Within BEEF-vdW, TiCrN2 (space group P4/mmm) is found to have a net magnetization of 0.63 μB/atom.

Within PET-MAD-S 1.6 (machine-learned potential), Cu5Ta (space group P4/mmm, No. 123) (remark: doubtful: it relaxed to a cell whose proportions differ from the given one's by over 8%) is found to have a minimum optical phonon frequency ω_min at the Γ point (imaginary modes negative) of 93.93 cm^-1.